When the gas-phase reaction Ag(dmap) + H2O → Ag(OH) + Hdmap (dmap: 1-dimethylamino-2-propoxo) is calculated with r2SCAN-D4//PBE0-D3(BJ) (remark: not checked against measurements; the saddle lies below the separated products; the reactants first form a complex; the barrier from the reactants' complex may be much higher), the enthalpy of activation at 298 K (one step, relative to separated reactants) is -70.2 kJ mol⁻¹.